Computed values

1. BiGeSbSe₄, two-dimensional structure: GW (G0W0@r2SCAN) calculated energy gap 0.58 eV
2. In3Al3P5Sb (space group P3m1), +3% biaxial strain in the (10-10) plane: PBEsol calculated energy gap 0.00 eV
3. La₂MnNi₃Si₄ (space group P4̄m2, #115), constrained to the La₂Ni₃MnGe₄ lattice: LDA calculated energy gap 0.00 eV
4. AuGaP₂Se₆ (space group P3̄1c, #163): r2SCAN+D3(BJ) calculated energy gap 0.33 eV
5. Hf₃S₈Zr (space group R3̄m, #166), +2.4% uniaxial deformation along [11̄00]: HSE06+D3 calculated energy gap 1.83 eV
6. MgMo5Se8 (space group F-43m): HSE06 calculated energy gap 0.84 eV
7. GaInS2 (space group R-3m): SCAN+rVV10 calculated energy gap 0.00 eV
8. Cu₂O₃Sr (space group Cmmm, #65), +1.2% [001]/[010] shear strain: HSE06 calculated energy gap 0.00 eV